Pd₂NiTe₂ (110) (space group Ibam, No. 72), 10.9 Å thick film by GGA-PBEsol -> E_vac − E_F 4.60 eV